Calculated properties

Formula  Space group  System  Theory  Result
Mn<sub>6</sub>Zr<sub>2</sub>B  Fm-3m, #225  spins parallel  HSE06  total magnetic moment per atom 1.88 μB/atom
YAlN2  C2/m  -  HSE06  computed E<sub>g</sub>^dir 2.651 eV